r2SCAN+U with independent particles and HSE06's gap, at long wavelengths gives 3R-FeCuO2 (gap: HSE06, wavelength: 589, thickness: 100) an independent-particle refractive index in the long-wavelength limit of 2.50 and a zero-frequency birefringence at the independent-particle level of 0.130.